Calculated properties

- 1T-NbS2, sulfur-site antimony (SbS), 1 out of 18: rVV10 near-Fermi-level density of states (DOS, window half-width ≈ 0.4 eV) 0.508 states/eV per atom
- Y2AuZn3Ga4 in C222, no. 21, gallium-site cadmium (CdGa) (site 1 of 3), 1 out of 12: HISS near-Fermi-level density of states (DOS, window half-width ≈ 0.4 eV) 0.272 states/eV per atom